First-principles data

compound; symmetry; system; theory; remark; result
AuPt3La2Si4; Amm2; -; PET-OMat-S (machine-learned potential); -; cell volume per atom 19.3 Å³ per atom
Ba2GeSe2Te2; P21/m; -; HSE06+D3(BJ); -; "calculated largest gap near E_F 1.449 eV; calculated energy of the lowest unoccupied state relative to the highest occupied state 1.449 eV"
GaBAl4N6; Cm; -; GGA-PBE; doubtful: the cell and its end members may not have kept one structure; mixing enthalpy with respect to Cm GaAl2N3 and Cm BAl2N3 58.10 meV atom⁻¹
AlGaZnO4; Imma; point defect In_Zn, 1 in 4; AM05; -; "calculated largest gap near E_F 2.570 eV; calculated energy of the lowest unoccupied state relative to the highest occupied state 0.000 eV"